{"formula": "Al₃P₂As", "sg": "P3m1", "xc": "GFN1-xTB (tight binding)", "Voigt–Reuss–Hill shear modulus [GPa]": 34.43, "Hill-averaged Young's modulus [GPa]": 88.65, "elastic constant C11 [GPa]": 123.4, "elastic constant C12 [GPa]": 46.51, "elastic constant C13 [GPa]": 38.40, "elastic constant C33 [GPa]": 131.3}
{"formula": "Co₃NiSi₈", "sg": "Pmmm", "case": "biaxial ε_∥ = +2%, (001) plane", "xc": "PET-OMAD-S (machine-learned potential)", "volume [Å³ per atom]": 13}
{"formula": "HfW₂MoN₄", "sg": "P6̄m2", "case": "+0.5% axial strain in the [0001] direction", "xc": "DFT (PBEsol)", "mean transverse normal strain [%]": -0.139}
{"formula": "Hf₂ZrO₆", "sg": "I4/mmm", "case": "external pressure of 4 GPa", "xc": "r2SCAN meta-GGA", "relative volume change [%]": -1.422}
{"formula": "PtIrSi", "sg": "F-43m", "xc": "MACE-MPA-0 (machine-learned potential)", "B_0 [GPa]": 233}
{"formula": "Re3Sb2S3", "sg": "P-62m", "xc": "PET-OMAD-S (machine-learned potential)", "remark": "without LO-TO splitting", "top zone-centre optical mode [cm⁻¹]": 400}
{"formula": "Mg₃ZnO₄", "sg": "R3̄m", "xc": "WC", "elastic constant C33 [GPa]": 336.5}
{"formula": "Ni₂CuSn", "sg": "Pmm2", "case": "same cell size and shape as Ag₂CuSn", "xc": "DFT (PBEsol)", "density of states N(E) averaged over approximately E_F ± 0.2 eV [states/eV per atom]": 0.935}